DFT results

LiPd2Sn in Fm-3m
functional: r²SCAN
K0: 119 GPa

scheelite-type yttrium orthovanadate
functional: PBEsol
lowest zone-center optical phonon frequency (negative if imaginary): 148.8 1/cm
average electronic part of the relative permittivity: 5.101
direction-averaged n(0): 2.259
refractive index difference ne − no: -0.101
observed: YVO4 (I41/amd): refractive index = 1.97 (at 800 nm); YVO4 (tetragonal, I41/amd): size of the birefringence = 0.23 (single crystal, at 589 nm)

Mn2CaPAs in I4mm
functional: MACE-MPA-0 (machine-learned potential)
remark: doubtful: it relaxed to a cell whose proportions differ from the given one's by over 8%
C44: 29.98 GPa
Poisson's ratio (Voigt–Reuss–Hill average): 0.283
polycrystalline longitudinal sound velocity: 4.571 km s⁻¹
vt (polycrystal): 2.516 km s⁻¹
Debye characteristic temperature from elastic data: 326.1 K

titania (TiO2) in P42/nmc, P = 8 GPa
functional: PBEsol
remark: without LO-TO splitting
highest optical phonon frequency at Γ: 715 1/cm
observed: TiO2 (rutile, P42/mnm) at ambient pressure: highest zone-centre phonon = 24.78 THz (B2g mode, Raman scattering)